Computed values

- Cs2SiSe3 [C2/m], sheared by +1.8% between the [001] and [010] axes: SevenNet-l3i5 (machine-learned potential) energy relative to the unstrained cell 0.044 meV/atom, shear stress 0.019 GPa
- MgAl2SiO6 [P-6m2], at 3 GPa: r²SCAN computed smallest direct gap 2.163 eV
- Be3CdS3Se [R3m]: GGA-PBEsol elastic Debye temperature 420.7 K
- Ag2CuSn [Pmm2], +2% biaxial strain in the (001) plane: LDA (remark: doubtful: the k-mesh, or the interpolation on it, may be too coarse) density of states within about 0.2 eV of the Fermi level 0.264 states/eV per atom